Computed values

r²SCAN+rVV10 predicts that Ba4La3YTe8 (R-3m, No. 166) has an occupation n_5p per Ba atom of 6.0, a Ba 5p-band center vs. EF (occupied states) of -14.65 eV, an occupation n_5d per La atom of 2.2, an occupation n_4f per La atom of 0.2, a La 4f-band center vs. EF (occupied states) of -2.49 eV and an occupation n_4d per Y atom of 2.0. r²SCAN gives LaYGa4 (P6/mmm) (remark: metallic, and in good metals electrons carry most of the heat) a B/G of 1.28, a longitudinal sound velocity vL of 5.02 km/s, a transverse sound velocity of 3.10 km/s, a Debye-averaged speed of sound of 3.42 km/s, a Debye characteristic temperature of 362 K and a κph,min of 0.79 W/m·K. r²SCAN+rVV10 gives Zr2At5Cl (Amm2) an occupation n_4d per Zr atom of 2.8, a Zr 4d-band center vs. VBM (occupied states) of -3.30 eV, an occupation n_6p per At atom of 5.2, an At 6p-band center vs. VBM (occupied states) of -3.52 eV, an occupation n_3p per Cl atom of 5.4 and a Cl 3p-band center vs. VBM (occupied states) of -5.57 eV. r²SCAN gives Li2CaHfF8 (I-4, No. 82) a distance to the convex hull of 0.0 meV per atom, a cohesive energy Ec of 5.41 eV/atom, a density of 4.70 g/cm3 and an E_form (SOC) of -3.860 eV/atom. r²SCAN predicts that BiCu6Se6 (Pnma, No. 62) has an occupation n_6s per Bi atom of 1.9, a Bi 6s-band center vs. EF (occupied states) of -10.99 eV, an occupation n_6p per Bi atom of 2.4, an occupation n_3d per Cu atom of 9.7, a Cu 3d-band center vs. EF (occupied states) of -2.38 eV and an occupation n_4p per Se atom of 4.7. r²SCAN predicts that SrHf4(PO4)6 (R-3) has a second-order elastic constant C15 of -1.9 GPa. HSE06 predicts that CoV3Sb2(PO4)6 (P1, No. 1) has a maximum absolute site-projected moment within Co spheres of 2.57 μ_B and a maximum absolute site-projected moment within V spheres of 1.54 μ_B. r²SCAN predicts that Ba4Cu11Te8S2 (Pm) has a density of electronic states at εF of 0.21 per eV per atom.